Simulation summary

Ti3CrN4 in Pmmm, tungsten at the titanium position (W_Ti) (site 2 of 2), site fraction 1/12; DFT (r2SCAN); substitutional energy 3.81 eV
D019 Ti3Sn; DFT (PBEsol); DOS near EF (about ±0.2 eV) 1.077 states/eV per atom
AgCu5 in Cmmm; EAM (force field); Hill shear modulus 46.58 GPa; E_VRH 126.1 GPa; Poisson's ratio (Voigt–Reuss–Hill average) 0.354; aggregate compressional wave velocity VP 4.728 km s⁻¹; transverse sound velocity vt of the polycrystalline aggregate 2.250 km s⁻¹; θD^el 322.1 K
Mo2SSe2Te in Cm; DFT (PBEsol); electron band mass 0.59 m_e
Li4ZnN2 in R-3m, (11-20) surface, film thickness 3.6 Å; mBEEF; E_vac − E_VBM 3.24 eV
Ga12Al4P4SiSb11 in Imm2; hybrid DFT (HSE06); theoretical largest energy gap near the Fermi level 0.620 eV; theoretical ε(lowest unoccupied) − ε(highest occupied) 0.000 eV
Ir2Ga in P2/m, neutral Ga vacancy, 24-atom cell; hybrid DFT (HSE06); DOS near EF (about ±0.4 eV) 0.464 states/eV per atom
Ag7Sn in Fm-3m, neutral silver interstitial (Ag_i), 32-atom supercell, Sn-rich conditions; r²SCAN+rVV10+SOC; formation enthalpy 3.20 eV
CaZnO2 in Pnma, (001) surface, film thickness 10.7 Å; TM (remark: doubtful: it includes the strain energy of another functional's geometry); surface formation energy 1.51 J m-2
Li2AuSn2 in I41/amd; r²SCAN+SOC (remark: doubtful: it includes the strain energy of another functional's geometry); ΔHf -0.48 eV atom⁻¹
La3AuZn2 in P4/mmm; rMS-RPBEl (remark: doubtful: it includes the strain energy of another functional's geometry); ΔHf -0.48 eV atom⁻¹
MgCd2S3 in Cmc21; r²SCAN+D3(BJ); mean atomic volume 24.1 Å^3/atom
H2MoO3Cl2 in Pmn21, tungsten at the molybdenum position (W_Mo), site fraction 1/4; hybrid DFT (HSE06) (remark: doubtful: it includes the strain energy of another functional's geometry); substitutional energy -0.47 eV
Cu2SnCl6 in R-3, freestanding sheet, 1L; vdW-DF-cx (remark: doubtful); directional harmonic mean hole mass ⟨1/mh*⟩⁻¹ 2.405 m_e
Co2PtCu4Al3 in P3m1, neutral Cu-on-Co antisite (11-fold site), 30-atom cell; DFT (PBEsol); DOS near EF (about ±0.4 eV) 0.703 states/eV per atom; spin polarization near the Fermi level -20.31 %; net spin magnetization integrated over the cell 2.111 Bohr magnetons; maximum atom-resolved spin moment 0.895 Bohr magnetons
A15 Zr3Au, copper at the gold position (Cu_Au), site fraction 1/8; DFT (PBEsol); DOS near EF (about ±0.4 eV) 1.050 states/eV per atom
CsC2N5 in C2/c, (001) surface, film thickness 12.0 Å; DFT (r2SCAN); CBM depth below vacuum 2.06 eV
BaSrGa2Al2 in P4mm; DFT (LDA); DOS near EF (about ±0.4 eV) 0.377 states/eV per atom
ZrSSe in Pmn21, sheet, 3 layers; r²SCAN+D3(BJ)-ATM; directional harmonic mean hole mass ⟨1/mh*⟩⁻¹ 0.238 m_e
pyrite-type iridium oxide, phosphorus at the oxygen position (P_O), site fraction 1/16; DFT (PBEsol); substitutional energy 1.84 eV
HfVBi in I4/mmm; DFT (r2SCAN) (remark: doubtful: the cell and its end members may not have kept one structure); enthalpy of mixing ΔH_mix from the I4/mmm end members V2Bi and Hf2Bi -75.14 meV per atom
CdSiN2 in I-42d; DFT (r2SCAN); ΔHf -0.73 eV atom⁻¹
CsRbCa2Bi2 in P4mm; DFT (r2SCAN); mean atomic volume 44.4 Å^3/atom
Hf2Zr2S5Te3 in Pm; rev-vdW-DF2; theoretical energy gap 0.00 eV